First-principles data

Formula	Symmetry	System	Theory	Result
In1 N2 S1 Sc4	P-6m2, #187	-	PET-MAD-S 1.6 (machine-learned potential)	C44 89.27 GPa; Poisson's ratio (Hill) 0.162; vL (polycrystal) 6.967 km/s; transverse sound velocity vt of the polycrystalline aggregate 4.423 km/s; elastic Debye temperature θD 578.9 K
Au1 Cl1 Rb2	Cmcm, #63	-	CAM-B3LYP	calculated Eg^dir 3.495 eV
Ir3 Mg1	Imm2, #44	ε_biax = -0.75% in the (001) plane	DFT (PBEsol)	calculated electronic band gap 0.00 eV
Ge1 Li2 Si1 Sr2	P4mm, #99	-	DFT (PBEsol)	DOS within ~0.2 eV of EF 0.617 states/eV per atom; Hill shear modulus 22.88 GPa; VRH Young's modulus 56.62 GPa; C11 72.20 GPa; C12 16.85 GPa; C13 22.97 GPa
Pt1 Rb2	Fm-3m, #225	cell parameters taken from K2Pt	WC	calculated Eg^dir 1.685 eV
CsK2I3	P-3m1	-	PET-OMAD-S (machine-learned potential)	lowest ω_opt(Γ) (< 0 if imaginary) 34.43 cm^-1
RbAgTe	P4/nmm	-	DFT (PBEsol)	calculated electronic band gap 0.71 eV
Hg1 Mg1 Sb4 Si2	I-4, #82	-	DFT (PBEsol)	mean atomic volume 29.9 Å^3/atom
Pd1 Rb2 S1 Se1	C2/m, #12	-	hybrid DFT (HSE06)	Hill shear modulus 15.10 GPa; VRH Young's modulus 38.94 GPa; highest Gamma-point phonon wavenumber of the calculated cell 296.4 cm^-1; Rb2PdS2–Rb2PdSe2 mixing energy (Immm endmembers as reference) 6.257 meV per atom; Poisson's ratio (Hill) 0.289; vL (polycrystal) 3.340 km/s
SrNiAgZn	R3m	-	hybrid DFT (HSE06)	lowest ω_opt(Γ) (< 0 if imaginary) 74.01 cm^-1
Ti6WO12	R-3	-	PBEsol+SOC	maximum atom-resolved spin moment 0.438 μ_B; highest atom-resolved orbital moment mL in absolute value 0.087 μ_B
CdHg2BeTe4	I-4	-	SG4	CBM effective mass 0.05 m0
In3 Ru6 Ta1 Zr2	Cmmm, #65	-	r2SCAN+SOC	mean atomic volume 16.6 Å^3/atom
chalcopyrite ZnGeSb2	-	-	MS-PBEl	mean atomic volume 28.8 Å^3/atom
Br1 Cl2 Rb1	R-3m, #166	-	PET-MAD-S 1.6 (machine-learned potential)	mean atomic volume 30.9 Å^3/atom
Mg2 Pb1 Se4 Zn1	I-42m, #121	-	GLLB-SC	calculated electronic band gap 2.66 eV